Calculated properties

## α-AlF3(01-12) with a single AlF3 ad-unit, reaction Al* + 3 F* + SiI4(g) → AlF2I(g) + SiFI3(g) at the added Al atom (originally bonded to 5 F), in-plane supercell area: 1.92 nm2
rev-vdW-DF2//r2SCAN+rVV10 results
remark: r2SCAN+rVV10 missed its lab check on which materials etch
overall energy of reaction per atom etched: 2.70 eV